Simulation summary

monoclinic zirconium(IV) oxide, point defect Ir_Zr, charge 0, spin 1/2, about C1 symmetry, nucleus: Zr with 7 O at 2.06 to 2.32 Å, 3.36 Å from the atom with the most spin / HSE06 (remark: hardly checked against measurements for such a metal; the isotropic part is numerically unsure by about 3 MHz; the isotropic part lacks core polarization) / ⁹¹Zr isotropic hyperfine coupling constant: -10.7 MHz